Computed values

r²SCAN run on amorphous InGaZnO4 generated with a cooling rate of 3 K/ps, Ga atom (bonded to 4 O at 1.82 to 1.90 Å), defect-free, quenched sample 5 (remark: such values missed their lab check; a learned potential made the glass) finished: ⁷¹Ga quadrupole coupling C_Q (eQV_zz/h) = 18.6 MHz, ηQ = 0.66